First-principles data

Calculations on a neutral Sr vacancy in Sr4Ag3In (space group Pmm2) (Sr-rich) with r2SCAN yield a defect formation enthalpy ΔHf of 1.61 eV.
Calculations on Ag4AlIr3(SO4)8 (space group C2/m) with HSE06 yield a computed electronic band gap Eg with SOC included of 3.66 eV, a calculated density of 4.77 g cm⁻³ and a decomposition energy ΔEd (compound minus competing phases) of 3 meV atom⁻¹.
Calculations on the (100) tetragonal SrCu2O4 surface (space group P4/mnc) with r2SCAN yield an E_vac − E_VBM of 6.11 eV.
Calculations on triclinic In8Ir(PF6)7F6 (space group P-1) with r2SCAN yield a volume per atom of 15.0 A^3/atom.
With r2SCAN, we obtain for hexagonal SmZnGe (space group P63/mmc) a shear modulus μ of 60 GPa and a Young's modulus of elasticity of 146 GPa.
Calculations on tetragonal Cu2CdO4 (space group I41/a) with HSE06 yield a computed band gap Eg of 1.75 eV.
Calculations on trigonal Ti6N (space group P-31c) with r2SCAN yield a ΔHf of -0.61 eV per atom.
Calculations on TiNi2Cu (space group Pmmn) with r2SCAN (remark: −2.07 eV on another face) yield a Cl adsorption energy (r2SCAN) of -1.655 eV.
Calculations on La12Ni6Au (space group Im-3) with r2SCAN yield a volume per atom of 27.1 A^3/atom.
With r²SCAN+rVV10, we obtain for cubic Ba2HoSbO6 (space group Fm-3m) a calculated density of 7.41 g cm⁻³ and a decomposition energy ΔEd (compound minus competing phases) of -127 meV atom⁻¹.
With r2SCAN, we obtain for KCdGe (space group P21/c) a shear modulus μ of 16 GPa and a Young's modulus of elasticity of 41 GPa.
With r2SCAN, we obtain for LuAP perovskite a calculated density of 8.34 g cm⁻³, a decomposition energy ΔEd (compound minus competing phases) of 9 meV atom⁻¹ and a cohesion energy of 6.87 eV per atom. In the lab, LuAlO3 (Pnma) shows a density of 8.3 g/cm³ (perovskite, single crystal, Ce-activated).
Calculations on tetragonal BaAuAl2Ge (space group I4mm) with r2SCAN yield a K0 of 65 GPa.
With r2SCAN, we obtain for Zr3CuGa3 (space group C2/m) a computed band gap Eg of 0.00 eV.
Calculations on the (311) monoclinic Fe5Pd7 surface (space group C2/m) with r2SCAN yield a WF of 4.70 eV.
With r²SCAN+rVV10, we obtain for MgCdZn2S4 (space group I-4) a K0 of 71 GPa.
With r²SCAN+rVV10, we obtain for orthorhombic FeCd11As24 (space group C222) a shear modulus μ of 22 GPa and a Young's modulus of elasticity of 57 GPa.
With HSE06, we obtain for monoclinic MgSnAsP (space group Cc) a magnetic moment of 0.00 μB/atom.
Calculations on orthorhombic Sn3GeO8 (space group Immm) with HSE06 yield an electron complexity factor (HSE06) of 1, a HSE06 electron effective mass along the lightest direction of 0.21 mₑ, a HSE06 conduction-band effective mass in the heavy-mass direction of 0.27 mₑ, an assured Fermi surface complexity factor for electrons from HSE06 of 1, an assured DOS mass md* for electrons from HSE06 of 0.24 mₑ and a minimum direct CB1–CB2 splitting near the CBM (HSE06, up to 5 eV) of 3.51 eV.
With a learned potential (on structures that it relaxed and DFT didn't), we obtain for monoclinic GdCOB (space group Cm) (ion: H, by: interstitial, directions: 1) (remark: here with no correction for the supercell's size) a hydrogen interstitial migration energy along the most favorable pathway (machine-learning potential) of 0.804 eV.
Calculations on orthorhombic Ba3Au3Zn2 (space group Cmcm) with r2SCAN yield a shear modulus μ of 11 GPa and a Young's modulus of elasticity of 30 GPa.
Calculations on trigonal Al35NbN36 (space group P3m1) with r2SCAN yield a K0 of 208 GPa.
Calculations on cubic Mg2Ge3O8 (space group P4332) with r2SCAN yield a volume per atom of 10.8 A^3/atom.
Calculations on the (10-10) surface of YZr5 (space group P-62m) with r2SCAN yield an adsorption energy of the undissociated H2O molecule with the r²SCAN meta-GGA of -1.05 eV.